{"compound": "gas-phase reaction WF6(NHMe2) → WF6 + HNMe2", "method": "ωB97M(2)//PBE0-D3(BJ)", "remark": "this method missed its lab check", "BDE at 298 K [kJ mol⁻¹]": 68.5}
{"compound": "substitutional F on the O site in amorphous In-Ga-O (In:Ga = 2:1)", "system": "at an O site originally bonded to In at 2.12 Å, In at 2.15 Å, In at 2.24 Å, In at 2.26 Å", "method": "HSE06", "remark": "a learned potential made the glass; not checked against measurements; one site in one model", "trap depth E_c − E_t (-/+) [eV]": -1.04}
{"compound": "Ni3Bi2Se2", "space_group": "C2/m", "system": "r2SCAN structure, axes c < b < a", "method": "PBEsol + Boltzmann transport with a constant mean free path", "remark": "the same calculation in r2SCAN missed its lab check", "apparent carrier concentration from the magnitude of the mean Hall coefficient at 295 K [×10²² cm⁻³]": 21.8, "Hall mobility per nm of mean free path at 295 K [cm²/Vs]": 0.129}
{"compound": "wurtzite AlN with 16.7% Zn and 16.7% Ti on the cation sublattice", "system": "(0001) film at +2% biaxial strain, one quasi-random Al32Zn8Ti8N48 cell, single domain", "method": "LDA", "remark": "the same calculation in r2SCAN+rVV10 missed its lab check", "effective piezoelectric coefficient d33,f of a clamped film along the film normal [pm/V]": 11.45}
{"compound": "elementary step CHNH* + * → CH* + NH* on Mo(110)", "method": "rev-vdW-DF2", "remark": "this method missed its lab check", "E_a from the adsorbed reactant [eV]": 0.68}
{"compound": "W(001)/Hf0.5Zr0.5O2 (orthorhombic)/W(001) + 6.0 O/nm²", "system": "O atom (bonded to 2 Hf at 2.03 to 2.12 Å and 1 Zr at 2.21 Å; 4.6 Å into the orthorhombic Hf0.5Zr0.5O2 from the electrode's outer plane that the polarization points towards) in a stack", "method": "PBEsol ΔSCF on r²SCAN geometries", "remark": "atoms' shifts narrowly missed their lab check; one small model of the interface; the stack has a lower, rebuilt form; the oxide's binding energies are probably too high", "O 1s core-electron binding energy (CEBE) from the Fermi level, with one-line calibration to experiment [eV]": 530.53}
{"compound": "β-silicon nitride", "space_group": "#176", "system": "O_i, net spin 1 μB at charge +1 and 0 μB at charge 0, in a metastable form at charge 0", "method": "r²SCAN", "remark": "such values missed their lab check", "effective vibrational quantum ħΩ at charge +1 along the generalized coordinate Q between charge states +1 and 0 [meV]": 58, "reorganization energy in charge state 0, from the optimized geometry of charge state +1 [eV]": 0.94, "Huang–Rhys factor in charge state 0, starting from the geometry of charge state +1": 13, "effective vibrational quantum ħΩ at charge 0 along the generalized coordinate Q between charge states +1 and 0 [meV]": 66, "FWHM at 0 K of the luminescence from electron capture by a centre of charge +1 [eV]": 0.67}
{"compound": "the gas-phase dissociation AgH → Ag + H", "method": "r²SCAN-D4//ωB97X-D3(BJ)", "remark": "not checked against measurements", "ΔE_diss(0 K) [eV]": 2.33}
{"compound": "AlTi2N", "space_group": "#194", "system": "Co_i diffusion", "method": "PBEsol on r²SCAN geometries", "remark": "not checked against measurements", "migration barrier within the (001) plane [eV]": 0.42, "upper bound on the migration barrier for three-dimensional diffusion [eV]": 5.32, "transition-state solution energy of Co, highest saddle, vs. elemental bulk Co [eV]": 1.69}
{"compound": "am-Ga2O3", "system": "Ga atom (neighbours O at 1.85, 1.86 and 1.88 Å; H at 1.59 Å; nearest metal Ga at 3.03 Å; 1.59 Å from the defect) at an O vacancy holding one H (charge -1; as H on metal; the missing O was bonded to 3 Ga; nearest metals Ga at 1.3 Å, Ga at 1.8 Å, Ga at 2.5 Å, Ga at 3.0 Å and Ga at 3.1 Å)", "method": "LAK on r²SCAN geometries", "remark": "such values missed their lab check; a learned potential made the glass; metals trap two of the electrons, and in HSE06 such forms are almost never as stable as charge +1", "quadrupole interaction constant C_Q of the ⁷¹Ga nucleus [MHz]": 21.9, "electric field gradient asymmetry parameter": 0.37}
{"compound": "gaseous GaMe2(dmae)", "system": "name: (2-dimethylaminoethoxo)dimethylgallium", "method": "ωB97X-D3(BJ)", "ZPE [eV]": 5.951}
{"compound": "bare C54-TiSi2(001)", "system": "surface Ti atom (bonded to 7 Si, and to Ga and C of the adsorbate; level with the adsorbate-free surface's top heavy atom) beside reacted GaMe3 (split into C2H6Ga (on Si and Ti) and CH3 (on Si and Ti)), coverage 0.64 per nm²", "method": "r²SCAN ΔSCF on r²SCAN+rVV10 geometries", "remark": "its lab check passed, but had no case like this; the thin slab distorts; the surface is metastable, as it has a lower form; its calibration, in a metal, may not carry over; other products may be lower", "Ti 2p3/2 core-level binding energy (CLBE, Fermi-level reference, aligned to one measured peak) [eV]": 453.97}
{"compound": "amorphous indium zinc oxide with an atomic In:Zn ratio of 5:1", "system": "O atom (bonded to 3 In and 1 Zn; 3.14 Å from the defect) at an O vacancy (charge 0; the missing O was bonded to 1 In and 2 Zn; nearest metals In at 1.7 Å, Zn at 1.7 Å, Zn at 2.6 Å, In at 3.5 Å and In at 3.6 Å)", "method": "LAK on r²SCAN geometries", "remark": "such values missed their lab check; a learned potential made the glass", "¹⁷O NMR quadrupolar coupling parameter C_Q [MHz]": -1.78}
{"compound": "CF3C(O)O/Ir(111)", "method": "rev-vdW-DF2", "nearest-neighbour O_ads–Ir_surf distance [Å]": 2.11, "internal O-C bond length of the adsorbate [Å]": 1.26, "internal C-C bond length of the adsorbate [Å]": 1.55, "longest carbon-fluorine bond length in the adsorbate [Å]": 1.35}
{"compound": "host Zn-O bond close to the interface of an amorphous Al2O3 film on amorphous InGaZn4O7", "system": "0.2 Å into the amorphous Al2O3 from interface 1, total charge 0, reaction: among the atoms of Zn-O + HF, a step that breaks Zn-O, O-H, O-Al, Al-O, Al-O, Al-O, Al-O and F-H and forms Ga-O, O-Al, O-Al, O-Al, Al-O, Al-F, Al-O, Al-O, Al-O, Al-F, Al-O and O-H", "method": "RPBE", "remark": "one path at one site in one model; a more direct path may be much lower; an end point may not be fully relaxed; more than one step, with one saddle converged; not checked against measurements", "apparent activation energy relative to the separated neutral site and gas-phase HF [eV]": 1.43}
{"compound": "Si (silicon)", "space_group": "#194", "system": "glide on (0001) with slip vector 1/3[2-1-10], in the shuffle set", "method": "HSE06 on r²SCAN geometries", "remark": "not checked against measurements", "unstable stacking fault energy γ_usf with relaxation only normal to the slip plane [mJ/m²]": 2113}
{"compound": "cyclo[C(C(C)(CH3))CHCHC(CH3)CHCH]* → cyclo[C(C(C)(CH3))CHCHC(CH2)CHCH]* + H* on Ru(0001)", "method": "optB88-vdW//rev-vdW-DF2", "remark": "the same calculation in rev-vdW-DF2 missed its lab check", "E_a from the adsorbed reactant [eV]": 0.62}
{"compound": "Mg-substituted wurtzite Al0.67Sc0.33N, 6.25% on cation sites, with 2.08% of N sites vacant to compensate", "system": "stress-free, one quasi-random Al29Sc16Mg3N47 cell, uniform polarization reversal through the layered hexagonal structure", "method": "r²SCAN+rVV10", "remark": "this method missed its lab check; real films switch at far lower fields", "ideal coercive field from the steepest point of the switching energy profile, forward [MV/cm]": 11.0, "intrinsic E_c from the steepest slope of the path (backward) [MV/cm]": 10.1}
{"compound": "α-cristobalite SiO2(101) slab bearing 4.9 single silanols (≡Si-OH) per square nanometer of surface", "system": "band of the symmetric C-H stretch of CH2 bonded to C and Si (one mode per cell) at the reacting site after the step O-H* + Si(nPr)Cl3 → O-Si(nPr)Cl2* + HCl, 1.6 nm² cell", "method": "rev-vdW-DF2", "remark": "the product may have lower forms", "avg. bond length (stretching bonds) [Å]": 1.107}
{"compound": "amorphous In-Ga-Zn oxide (In:Ga:Zn = 2:1:3)", "system": "Zn atom (bonded to 3 O; to 4 O without the defect; 1.68 Å from the defect) at an O vacancy (charge 0; the missing O was bonded to 2 In and 1 Zn; nearest metals Zn at 1.7 Å, In at 1.9 Å, In at 2.1 Å, In at 3.3 Å and Zn at 3.5 Å)", "method": "r²SCAN", "remark": "not checked against measurements; a learned potential made the glass; it may ionize in a larger cell; with the core hole its sign may differ", "Zn 1s binding energy shift in the initial-state approximation, relative to the Zn mean in the pristine film [eV]": 0.76, "initial-state chemical shift of the Zn 1s XPS binding energy from the same atom's defect-free value [eV]": 0.84}
{"compound": "Rh(cyclo[CCHCHCHCH])(CO)2 adsorbed on Al/Rh-terminated RhAl(110)", "method": "optB88-vdW//rev-vdW-DF2", "remark": "the same calculation in rev-vdW-DF2 missed its lab check", "formation energy w.r.t. Rh(s) + CH4(g) + H2O(g) + H2(g) [eV]": 7.83}
{"compound": "zb-AlN:Zn,Hf with Zn on 12.5% and Hf on 12.5% of cation sites", "system": "stress-free, one quasi-random Al36Zn6Hf6N48 cell", "method": "LDA", "remark": "not checked against measurements", "relative energy with respect to the wurtzite phase [meV per formula unit]": 24.1}
{"compound": "ZnS (zinc sulfide)", "space_group": "#216", "system": "coherent (111) twin boundary, a rotation twin, under 3% compressive strain along the plane's normal, counting the work against that constant stress", "method": "PBEsol on r²SCAN geometries", "remark": "not checked against measurements", "fault energy per unit area [mJ/m²]": 10.5}
{"compound": "wurtzite GaN with Zn on 12.5% of the cation sites and Ti on 12.5% of the cation sites", "system": "stress-free, one quasi-random Ga36Zn6Ti6N48 cell", "method": "HSE06", "remark": "not checked against measurements", "electromechanical coupling coefficient k_t² [%]": 2.2}